Simulation summary

| compound | space group | theory | energy of mixing from KIrTe2 and KIrSe2 in the R-3m structure [meV/atom] |
|---|---|---|---|
| K2Ir2TeSe3 | #8 | GGA-PBEsol | 18.65 |